Computed values

Task: estimate the HSE06 result for Co1 K2 S2 [Ibam].
Answer: electronic permittivity 3.77, refractive index 1.94, birefringence 0.251, reflectance below the gap 0.103 and electronic polarisability 14.4 Å³ per formula unit

Task: estimate the r2SCAN+U result for Ba1 Br1 Mn1 O2 [Cmcm] (calculated at 300 K).
Answer: frequency below which heat is carried in 100 nm grains (50%) 93 cm-1 and frequency below which heat is carried in 100 nm grains (90%) 334 cm-1

Q: What does HSE06 + spin-orbit coupling give for positive charge carriers (holes) in ordered Sn₀.₈Ge₀.₂Te [I4]?
A: The highest power factor over relaxation time (300 K) is 22 ×10¹⁰ W/(m K² s), the highest power factor over relaxation time (600 K) is 65 ×10¹⁰ W/(m K² s) and the highest power factor over relaxation time (900 K) is 110 ×10¹⁰ W/(m K² s).

Task: estimate the r2SCAN result for Be2 Mg1 Se3 [Cc] (calculated at 600 K).
Answer: frequency below which heat is carried (50%) 58 cm-1 and frequency below which heat is carried (90%) 148 cm-1

Q: What does r2SCAN + spin-orbit coupling give for holes in SbB3O6 [C2]?
A: The highest power factor over relaxation time (300 K) is 8.8 ×10¹⁰ W/(m K² s), the highest power factor over relaxation time (600 K) is 19 ×10¹⁰ W/(m K² s) and the highest power factor over relaxation time (900 K) is 26 ×10¹⁰ W/(m K² s).

Task: estimate the r2SCAN result for Al1 Ge1 P1 [P3m1] (calculated at 600 K).
Answer: lattice thermal conductivity within one 100 nm grain (a) 14 W/(m K), lattice thermal conductivity within one 100 nm grain (b) 14 W/(m K) and lattice thermal conductivity within one 100 nm grain (c) 5.0 W/(m K)

Task: estimate the r2SCAN+rVV10 result for Bi1 Ga1 Se5 Sr2 [Cmc2₁] (calculated at 600 K).
Answer: cubic forces at classical thermal displacements percent of harmonic 29, four phonon percent of heat carrying phonons scattering 15 and tunnelling percent of conductivity 28

Q: What does r2SCAN+rVV10 give for Ge1 Sc2 Te4 [C2/m]?
A: The volume is 29.5 Å³ per atom.

Task: estimate the r2SCAN result for H1 Na4 O5 V1 [Pnma].
Answer: highest phonon frequency 3777 cm-1, mean phonon frequency 429 cm-1, Debye temperature of the mean phonon frequency 824 K, widest phonon gap 2852 cm-1, zero point energy 79.8 meV/atom and isochoric specific heat at 298 K 0.946 J/(g K)

Q: What does r2SCAN give for Na2 O3 S2 [P2₁/c]?
A: The highest polar longitudinal frequency is 1175 cm-1.

Q: What does r2SCAN give for Yb2O2S [P-3m1] (at 300 K)?
A: The frequency below which heat is carried (50%) is 68 cm-1 and the frequency below which heat is carried (90%) is 132 cm-1.

Task: estimate the r2SCAN result for MoO3 [Pna21] (at 600 K).
Answer: lattice thermal conductivity within one 100 nm grain (a) 2.3 W/(m K), lattice thermal conductivity within one 100 nm grain (b) 1.9 W/(m K) and lattice thermal conductivity within one 100 nm grain (c) 4.2 W/(m K)

Q: What does HSE06 + spin-orbit coupling give for Sn2 Te5 [C2/m]?
A: The undoped carriers of each sign (300 K) is 5.8e+15 per cm³, the undoped carriers of each sign (600 K) is 4.1e+17 per cm³ and the undoped carriers of each sign (900 K) is 3e+18 per cm³.

Task: estimate the HSE06 + spin-orbit coupling result for electrons in Ba2GeSe2S2 [P21/m].
Answer: Seebeck coefficient at 900 K (doping 1e+18 per cm³) -630 μV/K, Seebeck coefficient at 900 K (doping 1e+19 per cm³) -433 μV/K, Seebeck coefficient at 900 K (doping 1e+20 per cm³) -245 μV/K and Seebeck coefficient at 900 K (doping 1e+21 per cm³) -97 μV/K

Task: estimate the r2SCAN+rVV10 result for Bi1 Se3 Y1 [P2₁/m] (calculated at 300 K).
Answer: lattice thermal conductivity 1.7 W/(m K), isotopically pure lattice thermal conductivity 1.7 W/(m K), lattice thermal conductivity in 100 nm grains 1.2 W/(m K), lattice thermal diffusivity 1.3 mm²/s, isochoric heat capacity 1.34 MJ/(m³ K) and heat capacity weighted anharmonic linewidth percent of frequency 2.3

Task: estimate the r2SCAN result for monazite-type LaAsO4 [P21/c] (at 300 K).
Answer: lattice thermal conductivity 2.7 W/(m K), isotopically pure lattice thermal conductivity 2.7 W/(m K), lattice thermal conductivity in 100 nm grains 2.2 W/(m K), lattice thermal diffusivity 1.2 mm²/s, isochoric heat capacity 2.24 MJ/(m³ K) and heat capacity weighted anharmonic linewidth percent of frequency 2.3

Q: What does r2SCAN and r2SCAN+rVV10 give for Ba1 Na1 S3 Sb1 [P2₁/c]?
A: The electronic permittivity is 5.15, the ionic permittivity is 5.21, the refractive index is 2.27, the birefringence is 0.154, the reflectance below the gap is 0.151 and the electronic polarisability is 22.4 Å³ per formula unit.

Q: What does r2SCAN+U give for ordered Ga₀.₅Al₀.₅CrO₃ [R3] (calculated at 600 K)?
A: The frequency below which heat is carried in 100 nm grains (50%) is 120 cm-1 and the frequency below which heat is carried in 100 nm grains (90%) is 317 cm-1.

Q: What does r2SCAN + spin-orbit coupling give for electrons in WMoTe4 [Cmm2] (remark: The undoped crystal's own electrons and holes change the coefficient by 10 μV/K or more up to 10¹⁹ per cm³ at 900 K, and the second set's often at heavier doping and lower temperature too. Those values hang on the gap, and on giving electrons and holes the same relaxation time. r2SCAN usually makes a gap too narrow. HSE06 gives these bands a gap of 1.07 eV)?
A: The Seebeck coefficient at 900 K (doping 1e+18 per cm³) is -303 μV/K, the Seebeck coefficient at 900 K (doping 1e+19 per cm³) is -530 μV/K, the Seebeck coefficient at 900 K (doping 1e+20 per cm³) is -354 μV/K and the Seebeck coefficient at 900 K (doping 1e+21 per cm³) is -168 μV/K.

Q: What does r2SCAN + spin-orbit coupling give for positive charge carriers (holes) in double perovskite NaCa₂IO₆ (remark: The holes are so heavy that they may hop rather than move in bands, which the calculation assumes)?
A: The Seebeck coefficient at 600 K (doping 1e+18 per cm³) is 851 μV/K, the Seebeck coefficient at 600 K (doping 1e+19 per cm³) is 653 μV/K, the Seebeck coefficient at 600 K (doping 1e+20 per cm³) is 454 μV/K and the Seebeck coefficient at 600 K (doping 1e+21 per cm³) is 252 μV/K.

Task: estimate the r2SCAN result for Si1 Y1 Zn3 [I4mm].
Answer: plasma energy 4.2 eV, root mean square Fermi speed 0.80 ×10⁶ m/s, states of both spins at Fermi level 0.18 per eV per atom, electron phonon coupling lambda 0.20, transport electron phonon coupling 0.22 and phonon energy below which half of the transport coupling lies 15 meV

Task: estimate the HSE06 + spin-orbit coupling result for positive charge carriers (holes) in Hf1 O8 W2 [P3̄m1].
Answer: Seebeck coefficient at 300 K (doping 1e+18 per cm³) 781 μV/K, Seebeck coefficient at 300 K (doping 1e+19 per cm³) 583 μV/K, Seebeck coefficient at 300 K (doping 1e+20 per cm³) 385 μV/K and Seebeck coefficient at 300 K (doping 1e+21 per cm³) 191 μV/K

Q: What does r2SCAN+rVV10 and r2SCAN give for B1 S2 [P2₁/c]?
A: The strongest Raman line is 85 cm-1, the strongest Raman line percent of area is 20, the strongest Raman line efficiency is 430 ×10⁻⁹ per cm per sr, the total Raman efficiency is 2200 ×10⁻⁹ per cm per sr and the mean electronic permittivity is 4.27.

Task: estimate the r2SCAN result for La3Ga [Pm-3m].
Answer: superconducting temperature at other mu star (0.10) 18 K and superconducting temperature at other mu star (0.16) 15 K